First-principles data

Compound; Case; Theory; Remark; Reaction energy per added molecule (on going from 2.59 to 3.24 per nm², negative if favourable) [eV]; Reaction energy per added molecule (on going from 3.24 to 4.32 per nm², negative if favourable) [eV]
bare AlN(10-10); ordered monolayer of C6H6O (R-OH → RO* + H*, R = phenyl, H* on a surface anion); BEEF-vdW on rev-vdW-DF2 geometries; "not checked against measurements; a small difference, which magnifies errors"; -3.6; -2.0